baddeleyite-type hafnium dioxide, N–Mg complex (NO–MgHf), charge 0, spin 1/2, on the O site with 3 Hf at a mean 2.08 Å, about C1 symmetry, nucleus: O with 1 N at 1.37 Å, 1 Mg at 2.16 Å and 1 Hf at 2.19 Å, 1.37 Å from the atom with the most spin by PBEsol on HSE06 geometries -> ¹⁷O Fermi contact term -8.17 MHz, ¹⁷O dipolar hyperfine coupling T (A∥ = a_iso + 2T) -33.4 MHz, ¹⁷O NQCC -11.5 MHz, spin density integrated over the atom's Voronoi cell 0.194 electrons
corundum (aluminium oxide), Cu–N complex (Cu_i–N_O), charge +1, spin 1/2, about C1 symmetry, nucleus: O with 4 Al at 1.92 to 2.09 Å and 1 Cu at 2.04 Å, 2.04 Å from the atom with the most spin, mean of 2 alike by PBEsol on HSE06 geometries -> ¹⁷O Fermi contact term -14.9 MHz, ¹⁷O dipolar hyperfine coupling T (A∥ = a_iso + 2T) -6.98 MHz, ¹⁷O NQCC 1.71 MHz, spin density integrated over the atom's Voronoi cell 0.036 electrons